- hydroxylated monoclinic HfO2(-111) with terminal and bridging OH densities of 2.3 and 2.3 nm⁻² respectively, band of the Ru-C stretch of CH bonded to two C and Ru (2 modes per cell) at the reacting site after the step O-H* + Ru(EtCp)(dmpd) → O-Ru(EtCp)* + Hdmpd (dmpd = 2,4-dimethylpentadienyl), 1.3 nm² surface cell: rev-vdW-DF2 (remark: not checked against measurements; the product may have lower forms) infrared intensity (per cell, field normal to the surface) 2.6 km/mol
- diffusion of subsurface P toward the Co/Si-terminated CoSi2(110) surface, phosphorus at 1.2 atoms/nm², resurfacing from the most favorable site at most 2.15 Å deep to the most favorable surface site: rev-vdW-DF2 (remark: not checked against measurements; the saddle leads to a state with a displaced host atom; not the effective barrier, as the route passes a lower minimum that would trap the atom) energy of the saddle point relative to the starting site (without zero-point energy) 0.08 eV